Simulation summary

Crystal	Space group	Case	Theory	Density of states within about 0.4 eV of the Fermi level [states/eV per atom]
cubic CuNiTiZn	F-43m	Pt replacing Cu, 1 in 8	r2SCAN+rVV10	0.619